Computed values

## Cu2AgNi [No. 119], -2.4% strain applied along the [110] axis
DFT (r2SCAN) results
mean ε_trans: 0.832 %

## AlGaIn2O6 [No. 146], +2.4% strain applied along the [1-100] axis
DFT-PBE results
mean ε_trans: -0.715 %

## alpha-sodium disulfide, -1% strain applied along the [1-100] axis
DFT-PBE results
mean ε_trans: 0.243 %

## Mo3Nb2HfN6 [No. 156], +3% strain applied along the [1-100] axis
DFT (r2SCAN) results
mean ε_trans: -0.776 %

## ordered Mg0.2Zn0.8S [No. 160], -1.2% strain applied along the [11-20] axis
DFT (r2SCAN) results
mean ε_trans: 0.347 %

## titanium dioxide [No. 152], -1% strain applied along the [0001] axis
DFT-PBE results
mean ε_trans: 0.432 %

## SnZn3MgO6 [No. 160], +1% strain applied along the [1-100] axis
DFT-PBE results
mean ε_trans: -0.397 %

## Sn2InAg [No. 187], -2% strain applied along the [11-20] axis
DFT (r2SCAN) results
mean ε_trans: 1.442 %

## Cd3SeTe2 [No. 156], +0.5% strain applied along the [1-100] axis
DFT-PBE results
mean ε_trans: -0.165 %

## InGaAlSb3 [P3m1], +1.5% uniaxial strain along [1-100]
DFT-PBEsol results
mean ε_trans: -0.397 %

## beta-quartz silica, +2.4% strain applied along the [1-100] axis
DFT-PBE results
mean ε_trans: -0.780 %

## Zr5Ge3 [No. 193], +3% strain applied along the [0001] axis
DFT-PBEsol results
mean ε_trans: -0.454 %

## TiPbSb2 [No. 160], -1.2% strain applied along the [0001] axis
DFT-PBE results
mean ε_trans: 0.430 %

## ZnCd2S2Se [No. 156], +1.2% strain applied along the [11-20] axis
DFT-PBE results
mean ε_trans: -0.392 %

## Zr2Hf2CN3 [No. 160], +2% strain applied along the [0001] axis
DFT-PBEsol results
mean ε_trans: -0.517 %

## 14H-silicon carbide, +0.8% strain applied along the [1-100] axis
DFT (r2SCAN) results
mean ε_trans: -0.105 %

## Sn4GeS5Se5 [No. 156], -3% strain applied along the [11-20] axis
PBE+D3(BJ) results
mean ε_trans: 1.014 %

## CuFeSr2O6 [No. 225], -1.2% strain applied along the [111] axis
DFT-PBEsol results
remark: doubtful
mean ε_trans: 0.344 %

## Si2GeSn [R3m], +2.4% uniaxial strain along [1-100]
DFT (r2SCAN) results
mean ε_trans: -0.454 %

## alpha-molybdenum monoboride, +2% strain applied along the [110] axis
DFT-PBEsol results
mean ε_trans: -0.402 %

## AlInSc2N4 [No. 123], -1% strain applied along the [001] axis
DFT-PBEsol results
mean ε_trans: 0.256 %

## ordered Hf0.5Zr0.5N [No. 187], +0.5% strain applied along the [1-100] axis
DFT-PBE results
mean ε_trans: -0.103 %

## Cd5SSe2Te2 [No. 160], +0.5% strain applied along the [0001] axis
DFT-PBE results
mean ε_trans: -0.146 %

## ordered MoS1.5Te0.5 [No. 156], +1% strain applied along the [11-20] axis
rVV10 results
mean ε_trans: -0.215 %